According to SevenNet-0 (machine-learned potential), Pt substituting for Pd in ZrPd2O6 (P-31m) (1 in 6) has a substitution energy of -0.8 eV. At the PET-OMat-S+D3(BJ) (machine-learned potential) level, the point defect $\mathrm{As_{S}}$ in cesium lithium iron sulfide (CsLiFeS$_{2}$) (Cmme) (1-in-12 replacement) shows a substitution energy of 1.9 eV. At the HSE06 level, the point defect $\mathrm{Pb_{In}}$ in intermetallic La$_{3}$RuIn (R3c) (1-in-6 replacement) (remark: doubtful: it includes the strain energy of another functional's geometry) shows a substitution energy of -0.5 eV. At the BEEF-vdW level, the point defect $\mathrm{Ag_{Pt}}$ in Ti$_{2}$RhPtCu$_{2}$Al$_{2}$ (P-4m2) (1-in-4 replacement) (remark: doubtful: it includes the strain energy of another functional's geometry) shows a substitution energy of 2.3 eV. According to r2SCAN, the point defect $\mathrm{Re_{Zn}}$ in 2H-ZnS (1-in-24 replacement) (remark: doubtful: the run may have ended in a false, metastable or unconverged electronic or spin state) has a substitution energy of 5.1 eV. At the PBEsol level, the point defect $\mathrm{Sc_{Zr}}$ (7-fold site) in intermetallic Zr$_{5}$InPb$_{3}$ (P6$_{3}$/mcm) (1-in-20 replacement) shows a substitution energy of -0.2 eV. According to AM05, the point defect $\mathrm{Pb_{Ta}}$ (site 2 of 2) in ordered Ta$_{0.625}$Nb$_{0.375}$C (P4/mmm) (1-in-10 replacement) (remark: doubtful: it includes the strain energy of another functional's geometry) has a substitution energy of 7.9 eV. According to PBEsol, the point defect $\mathrm{Mo_{Si}}$ in tantalum silicide (TaSi$_{2}$) (P3$_{1}$12) (1-in-18 replacement) has a substitution energy of 2.4 eV. At the r2SCAN level, the point defect $\mathrm{Pt_{Mn}}$ in Ca$_{2}$MnSbO$_{6}$ (P2$_{1}$/m) (1-in-4 replacement) (remark: not the ground state) shows a substitution energy of 4.8 eV. According to HSE06, the point defect $\mathrm{Na_{Ag}}$ in 2H-Ag (1-in-36 replacement) has a substitution energy of 0.0 eV. According to r2SCAN, Sb substituting for Fe in FeCo2Ga (Fm-3m) (1 in 8) (remark: doubtful: it includes the strain energy of another functional's geometry) has a substitution energy of 1.7 eV. According to PBEsol, Pt substituting for Ru in Zr2RuZn (P4/mmm) (1 in 8) has a substitution energy of -0.5 eV.